CaMg$_{4}$Zr [No. 187] / LAK / density of states within about 0.4 eV of the Fermi energy: 0.850 states/eV per atom
ordered W$_{0.375}$Mo$_{0.625}$N [No. 156], +1.6% uniaxial strain along [0001] / r2SCAN meta-GGA / density of states within about 0.4 eV of the Fermi energy: 0.358 states/eV per atom / total energy per atom referenced to zero strain: 5.130 meV atom⁻¹ / uniaxial stress (tension positive): 10.37 GPa
ordered Cd$_{0.5}$Zn$_{0.5}$Se [No. 115], +3% biaxial strain in the (001) plane, other dimensions held / AM05 / effective mass of electrons: 0.06 m_0
CdBr2, sheet, on the lattice of CdCl2 / DFT (PBE) / hole effective mass (harmonic mean over directions): 0.739 m_0
CHf$_{2}$O [No. 166] / SevenNet-l3i5 (machine-learned potential) / elastic modulus C$_{44}$: 59.45 GPa / Poisson's ratio (Voigt–Reuss–Hill average): 0.334 / polycrystalline longitudinal elastic wave velocity v$_{l}$: 4.833 km/s / polycrystalline shear wave velocity: 2.412 km/s / elastic-constant Debye temperature T$_{D}$: 347.2 K
GeO, sheet / HSE06@PBE / calculated band gap: 3.66 eV
AgLiSb$_{2}$Sn [No. 115] / PET-OMat-S (machine-learned potential) / B$_{0}$: 38 GPa
Al$_{2}$LaLuO$_{6}$ [No. 121] / mBJ / calculated direct band gap: 4.986 eV
hcp Ir [P63/mmc], -1% biaxial strain in the (0001) plane / AM05+SOC / density of states within about 0.2 eV of the Fermi energy: 1.150 states/eV per atom
BaCaTi2O6 [Amm2] / SCAN (remark: doubtful: it includes the strain energy of another functional's geometry) / formation energy per atom: -3.46 eV per atom
PbSi9 [R3m], at 4 GPa / PET-MAD-S 1.6 (machine-learned potential) / average volume per atom: 20.8 Å³/atom
Cl$_{2}$LaP$_{2}$Ta [No. 166] / DFT (PBE) / calculated band gap: 0.00 eV